Calculated properties

## amorphous oxide with a metal composition of In:Ga:Zn = 1:2:1, In atom (neighbours O at 2.08, 2.10, 2.15, 2.20, 2.36 and 2.54 Å; nearest metal Ga at 3.06 Å; 4.1 Å from the defect) at an O vacancy holding one H (charge 0; as H on metal; the missing O was bonded to 1 In, 1 Ga and 1 Zn; nearest metals Zn at 1.7 Å, Ga at 2.0 Å, In at 2.6 Å, Ga at 3.1 Å and Ga at 3.3 Å)
HSE06 on r²SCAN geometries results
remark: a learned potential made the glass; it may ionize in a larger cell; this form is never the stable one in HSE06
integrated s spin density within the atom's PAW sphere: 0.003 electrons
p-orbital spin population in the atom's PAW sphere: 0.000 electrons
net spin of d character in the atom's projector augmented-wave sphere: 0.000 electrons

## low-density non-crystalline InGaZnO4 (mass density 5.53 g/cm³), H atom (neighbours In at 1.68 Å (which has 3 O); nearest O at 2.36 and 2.58 Å) at an O vacancy with one H 2.4 Å away (charge 0; as H on metal; the missing O was bonded to 2 In and 1 Zn; the metals nearest to the vacant site are In at 1.9 Å, In at 2.3 Å, Zn at 2.4 Å, In at 3.2 Å and Zn at 3.3 Å)
HSE06 on r²SCAN geometries results
remark: a learned potential made the glass; this form is never the stable one in HSE06
integrated s spin density within the atom's PAW sphere: 0.016 electrons